DFT results

Ru2WSi (Fm-3m), spin polarization neglected by r²SCAN => crystal density 12.45 g cm⁻³, cohesive energy Ec 6.32 eV atom⁻¹, DOS(EF) 2.202 per eV per atom
WSb2O6 (Pc) by r²SCAN+D4 => crystal density 6.89 g cm⁻³, E_hull (compound itself excluded from the hull) -30 meV per atom; vs expt.: WSb2O6 (tungstibite, P21212): density 6.9 g/cm³ (single crystal)
LaMn12B6 (C2/m) by r²SCAN => crystal density 6.56 g cm⁻³, E_hull (compound itself excluded from the hull) 82 meV per atom, cohesive energy Ec 4.42 eV atom⁻¹, DOS(EF) 0.47 per eV per atom
YMgBC2 (C2/m), spin polarization neglected by r²SCAN => crystal density 3.57 g cm⁻³, cohesive energy Ec 5.81 eV atom⁻¹
LiNb2Se (P4/nmm) by r²SCAN+rVV10 => crystal density 7.01 g cm⁻³, E_hull (compound itself excluded from the hull) 273 meV per atom, cohesive energy Ec 4.97 eV atom⁻¹, DOS(EF) 0.57 per eV per atom
CaWMoO7 (Pma2) by r²SCAN => crystal density 4.51 g cm⁻³, E_hull (compound itself excluded from the hull) 87 meV per atom, cohesive energy Ec 6.05 eV atom⁻¹
CsKTe (Pnma) by r²SCAN => crystal density 3.58 g cm⁻³, E_hull (compound itself excluded from the hull) -31 meV per atom, cohesive energy Ec 2.53 eV atom⁻¹
TlMnFeS3 (C2221) by r²SCAN => crystal density 4.84 g cm⁻³, E_hull (compound itself excluded from the hull) 56 meV per atom, cohesive energy Ec 3.84 eV atom⁻¹